r²SCAN shifted to the HSE06 gap gives trigonal Cs3SrMg2H9 (space group P-3m1) a direct absorption edge (α = 1 μm⁻¹) of 4.13 eV, a theoretical excess of the optical onset over the energy gap of 0.22 eV, a direct absorption edge (α = 10 μm⁻¹) of 4.78 eV, an α_direct at λ = 589 nm of 0.00 per μm and an ideal PCE at 0.5 μm absorber thickness (direct transitions only) of 0.0 %.